DFT results

optB88-vdW//rev-vdW-DF2 gives the reaction Ir(cod)* + O* → Ir(cyclo[CCH$_2$CH$_2$CHCHCH$_2$CH$_2$CH])* + OH* on Ir(100) (cod: 1,5-cyclooctadiene) (remark: the same calculation in rev-vdW-DF2 missed its lab check) an E$_{TS}$ − E$_{IS}$, with the reactants adsorbed separately as the initial state of 0.90 eV.
harmonic transition-state theory on rev-vdW-DF2 predicts that the reaction CH3CH(CH3)OH* → CH3CH(CH2)OH* + H* on Ru(0001) precovered with 2.9 CH2CHCH2 per nm² (1.02 nm² cell) (remark: this method missed its lab check on clean surfaces' barriers; any barrier to entering the layer is left out; may be too fast, as any rise to the separated fragments isn't counted) has a log10 of the reactive sticking probability at 300 °C, assuming no blocking by the layer of -5.1.
DFT (r2SCAN) predicts that an Ir atom inserted into amorphous GeO$_2$ (charge state q = 0, arithmetic mean over cells) (remark: a learned potential made the glass) has a QTAIM charge of Ir at the start of migration of 0.54 e, a M$_{tot}$ (initial state of migration) of 1 Bohr magnetons, an Ir nearest-neighbor distance before migration of 1.92 Å and a host strain energy at the start of the migration path of 7.45 eV.
DFT (r2SCAN) predicts that the Ta-F pair (Ta on Cu's site and F on Cu's site) in copper in Fm$\bar{3}$m, no. 225 (108-site cell, d = 4.18 Å (sites 3.57 Å apart), no host neighbours in common) has a relaxation volume difference ΔΩ$_{rel}$ (pair minus sum of isolated defects) of 0.9 Å^3, a maximum displacement d$_{max}$ of the host atoms of 0.07 Å, a partial charge on tantalum from Bader analysis of 1.15 e, a nearest Ta–Cu separation of 2.58 Å, a Ta off-site displacement of 0.01 Å and a partial charge on fluorine from Bader analysis of -0.75 e.
DFT (r2SCAN) gives a C substitutional on B next to a C substitutional on N in zinc blende boron nitride (charge state 0) (remark: such values missed their lab check, which had only other elements) an average change in boron 1s binding energy from its perfect-crystal value for 3 atoms 2.0 Å from the defect center (initial-state approximation) of -1.03 eV, an average change in boron 1s binding energy from its perfect-crystal value for 6 atoms 2.7 Å from the defect center (initial-state approximation) of 0.16 eV and an average change in boron 1s binding energy from its perfect-crystal value for 2 atoms 3.2 Å from the defect center (initial-state approximation) of 0.18 eV.
optB88-vdW//rev-vdW-DF2 gives atomic I adsorbed on Pt(111) (remark: the same calculation in rev-vdW-DF2 missed its lab check on binding energies) an adsorption free energy in the harmonic approximation at 200 °C and 10 Pa of -1.86 eV, an adsorption free energy in the harmonic approximation at 300 °C and 10 Pa of -1.65 eV and an adsorption free energy in the harmonic approximation at 400 °C and 10 Pa of -1.44 eV.
LAK ΔSCF on r2SCAN geometries predicts that a Ga atom (with a share of the trapped electrons; neighbours O at 1.90, 1.92 and 1.94 Å; nearest metal In at 2.65 Å; 1.74 Å from the defect) at an O vacancy with one H 3.2 Å away (charge -1; as H on metal; the missing O was bonded to 1 In and 2 Ga; the metals nearest to the vacant site are In at 1.7 Å, Ga at 1.7 Å, Ga at 2.2 Å, Ga at 2.6 Å and Ga at 3.5 Å) in amorphous indium gallium oxide with an atomic In:Ga ratio of 1:1 (remark: not checked against measurements; a learned potential made the glass; metals trap two of the electrons, and in HSE06 such forms are almost never as stable as charge +1; includes a lasting rearrangement of the glass; without the cell's charged background, about 0.2 eV higher per unit of positive charge) has a Ga 2p BE shift vs. mean Ga BE of the defect-free film of -0.56 eV.
HSE06 on r2SCAN geometries gives an O atom (bonded to 3 Ga; 3.38 Å from the defect) at interstitial H (charge -1; as a hydroxyl; nearest metals Ga at 2.4 Å, Ga at 2.5 Å, In at 2.6 Å, Ga at 2.7 Å and In at 2.9 Å) in amorphous In-Ga-Zn oxide (In:Ga:Zn = 2:3:1) (remark: such values missed their lab check; a learned potential made the glass; it may ionize in a larger cell; metals trap two of the electrons, and in HSE06 such forms are almost never as stable as charge +1) a ¹⁷O NMR quadrupolar coupling parameter C_Q of 5.98 MHz.
hybrid DFT (HSE06) predicts that a vanadium substitutional on Al in α-aluminum(III) oxide in R$\bar{3}$c, no. 167 (lowest-energy configuration for each charge state) (remark: the supercell may bias an open shell's anisotropy; not checked against measurements) has a slope of defect formation energy vs. (001) biaxial tensile strain, charge state +1, Fermi level at VBM of 11 meV/%, a rate of change of the formation energy with uniaxial-stress tensile strain along [100], q = +1, Fermi energy at the valence band edge, lowest value over orientations of -11 meV/% and a max. dE_f/dε over orientations (uniaxial stress ∥ [100], tensile ε > 0, q = +1, E$_F$ = E$_{VBM}$) of 22 meV/%.
LAK on r2SCAN geometries predicts that an O atom (bonded to 3 Ga; 2.04 Å from the defect) at interstitial H (charge -1; as a hydroxyl; nearest metals Ga at 2.3 Å, Ga at 2.8 Å, Ga at 2.8 Å, Ga at 2.8 Å and Ga at 3.2 Å) in amorphous indium gallium oxide with an atomic In:Ga ratio of 1:5 (remark: such values missed their lab check; a learned potential made the glass; the structure isn't a minimum in HSE06; metals trap two of the electrons, and in HSE06 such forms are almost never as stable as charge +1; the sign means little, as η is near 1) has a ¹⁷O NMR quadrupolar coupling parameter C_Q of -3.48 MHz.
PBEsol ΔSCF on r2SCAN geometries gives a Zn substitutional on Ga next to a vacancy on the As sublattice in gallium monoarsenide (charge 0, atom: Ga with 3 As at 2.50 to 2.62 Å and 1 Ga at 2.98 Å, 2.0 Å from the defect) (remark: such values missed their lab check, which had only other elements; one k-point can split like atoms by about 0.3 eV) a Ga 2p core-level binding energy shift from the defect-free crystal of -0.17 eV.
r2SCAN+rVV10//rev-vdW-DF2 gives atomic I on PtSi(011) (axes b < a < c, Si-terminated) precovered with 4.4 PF$_3$ per square nanometre (supercell area of 1.58 nm²) (remark: the same calculation in rev-vdW-DF2 missed its lab check on clean surfaces; the layer rearranges into a lower form than its reference; an adsorbed state may be short-lived; the search may have missed a lower arrangement of the layer) an energy of adsorption (negative = exothermic) of -2.15 eV and a change in adsorption energy relative to the clean surface (positive = weaker binding) of 0.73 eV.